Simulation summary

Calculations on a free-standing (100) film of 4 cation layers cut from polar orthorhombic (Pca21) Hf0.5Zr0.5O2 (polar axis c, Hf and Zr in alternate planes, bare) with r²SCAN+rVV10 (remark: not checked against measurements; it may have no barrier to the lower form; only metastable) yield a surface formation energy (mean of both faces) of 1.83 J m-2, an energy with respect to the bulk monoclinic (P21/c) phase of 765.9 meV per cation, a ΔE above the lowest-energy configuration found for the same film of 11 meV per cation and an E_vac(P+ face) − E_vac(P− face) of -0.05 eV. With r²SCAN+rVV10, we obtain for a vacuum-separated ZrO2 (001) slab containing 6 cation layers and constructed from the monoclinic structure (space group P21/c) (zero adsorbate coverage) (remark: not checked against measurements) a surface formation energy (mean of both faces) of 1.82 J m-2, an energy with respect to the bulk monoclinic (P21/c) phase of 509.8 meV per cation and a magnitude of the vacuum-level step across the film of 0.00 eV. Calculations on a polar o-phase (Pca21) HfO2 (110) film with 8 layers of metal ions and vacuum on both sides (polar axis ∥ c, double-sided HCl adsorption at 3 per 36 Å² per face) with LDA on r²SCAN+rVV10 geometries (remark: not checked against measurements) yield a surface formation energy (mean of both faces, relative to the crystal and free HCl at 0 K) of -0.60 J m-2, an E − E_ref (ref.: bulk monoclinic P21/c with isolated HCl at 0 K) of -120.9 meV per cation, a polymorph energy of the bulk from which the slab was cut, measured from the monoclinic (P21/c) bulk of 48.6 meV per cation and an E_ads per HCl on the clean slab (negative if exothermic) of -1.874 eV. Calculations on the (430) surface plane of cubic copper (#225) (non-reconstructed, misoriented from the (110) plane) with DFT-PBEsol (remark: not checked against measurements) yield a surface formation energy of 1.95 J m-2. In the lab, Cu (Fm-3m) shows a mean surface energy of 1.67 J/m² (solid-vapour, used for boundary data at 1065 C). With optB88-vdW//rev-vdW-DF2, we obtain for the (101) surface of MoSi2 (I4/mmm) (outer planes as cut: Si/Si/Mo/Si at depths of 0.0/1.0/2.0/3.0 Å, axes: 3.2 × 3.2 × 7.9 Å) (remark: not checked against measurements) a surface formation energy (at mid-range chemical potentials) of 2.65 J m-2. With optB88-vdW//rev-vdW-DF2, we obtain for the (10-11) surface plane of hexagonal niobium disilicide (#181) (outer planes as cut: NbSi/Si/Si2/Si at depths of 0.0/0.5/1.2/1.8 Å) (remark: not checked against measurements) a surface formation energy (at mid-range chemical potentials) of 2.24 J m-2. With r²SCAN+rVV10//rev-vdW-DF2, we obtain for the (201) surface plane of orthorhombic nickel monosilicide (#62) (outer planes as cut: Ni/Si/Ni/Si at depths of 0.0/0.1/0.3/0.6 Å, axes: 5.2 × 3.4 × 5.6 Å) (remark: not checked against measurements) a surface formation energy of 2.50 J m-2. Calculations on the (111) surface plane of orthorhombic rhodium silicide (#62) (outer planes as cut: Rh/Rh/Si/Rh at depths of 0.0/0.2/1.1/1.2 Å, axes: 5.6 × 3.1 × 6.4 Å) with rev-vdW-DF2 (remark: not checked against measurements) yield a surface formation energy (at mid-range chemical potentials) of 2.22 J m-2, a surface formation energy (Si-poor limit) of 2.03 J m-2 and a surface formation energy (Si-rich limit) of 2.40 J m-2. Calculations on the (211) surface plane of tetragonal vanadium trialuminide (#139) (outer planes as cut: V/Al/Al/Al at depths of 0.0/0.4/0.8/1.2 Å, axes: 3.8 × 3.8 × 8.3 Å) with RPBE//rev-vdW-DF2 (remark: not checked against measurements) yield a surface formation energy (at mid-range chemical potentials) of 2.05 J m-2. Calculations on a free-standing (110) film of 10 cation layers cut from zinc blende (F-43m) ZnO (indexed on a 4.5 × 4.5 × 4.5 Å cell, bare) with PBEsol on r²SCAN+rVV10 geometries (remark: not checked against measurements) yield a surface formation energy (mean of both faces) of 1.04 J m-2, an energy relative to bulk wurtzite (P63mc) of 202.7 meV per cation, an energy of the crystal that it was cut from relative to the bulk wurtzite (P63mc) phase of 13.9 meV per cation and a magnitude of the vacuum-level step across the film of 0.00 eV. With PBEsol on r²SCAN+rVV10 geometries, we obtain for a free-standing (11-20) film of 10 cation layers cut from wurtzite (P63mc) AlN (with 1 H2O taken up on each face per 27 Å² cell) (remark: the same calculation in r2SCAN+rVV10 missed its lab check) a surface formation energy (mean of both faces, relative to the crystal and free H2O at 0 K) of 0.82 J m-2 and an E_ads per H2O on the clean slab (negative if exothermic) of -2.706 eV. With RPBE//rev-vdW-DF2, we obtain for the (201) surface of TiSi (Pnma) (outer planes as cut: TiSi/Si/Si/TiSi at depths of 0.0/0.6/0.9/1.5 Å, axes: 6.5 × 3.6 × 5.0 Å) (remark: not checked against measurements) a surface formation energy (at mid-range chemical potentials) of 2.36 J m-2. Calculations on the (102) surface of PtSi (Pnma) (outer planes as cut: Pt/Pt/Si/Pt at depths of 0.0/0.6/1.2/1.3 Å, axes: 5.7 × 3.6 × 6.0 Å) with r²SCAN+rVV10//rev-vdW-DF2 (remark: not checked against measurements) yield a surface formation energy (at mid-range chemical potentials) of 1.87 J m-2. Calculations on a substrate-free TiO2 film (tetragonal rutile, P42/mnm) with (110) orientation and 4 layers of cations (1:1 replacement of oxygen by NH, 2 per side in a 38 Å² (2×1) cell) with LDA on r²SCAN+rVV10 geometries (remark: not checked against measurements) yield a surface formation energy (mean of both faces, relative to the crystal and free NH3 and H2O at 0 K) of 1.55 J m-2 and an E_sub per O replaced by NH (referenced to the clean slab, NH3 consumed, H2O formed, negative if favored) of 0.931 eV. Calculations on a freestanding (100)-oriented cubic fluorite CeO2 (Fm-3m) film 6 cation layers thick (surface loading of 1 NH3 for every 29 Å² of each face) with r²SCAN on r²SCAN+rVV10 geometries (remark: not checked against measurements) yield a surface formation energy (mean of both faces, relative to the crystal and free NH3 at 0 K) of 1.24 J m-2, an energy relative to the bulk cubic (fluorite, Fm-3m) phase and free NH3 at 0 K of 378.3 meV per cation and an E_ads per NH3 on the clean slab (negative if exothermic) of -0.806 eV. With RPBE//rev-vdW-DF2, we obtain for the (130) surface plane of orthorhombic scandium monosilicide (#63) (outer planes as cut: Sc/Si/Si/Sc at depths of 0.0/0.4/1.7/2.1 Å, axes: 4.0 × 9.9 × 3.7 Å) (remark: not checked against measurements) a surface formation energy of 2.00 J m-2. With optB88-vdW//rev-vdW-DF2, we obtain for the (100) surface plane of monoclinic CuAl (#12) (outer planes as cut: Al/Cu/AlCu/Cu at depths of 0.0/0.1/1.2/2.3 Å, axes: 12.1 × 4.1 × 6.9 Å) (remark: not checked against measurements) a surface formation energy of 1.32 J m-2.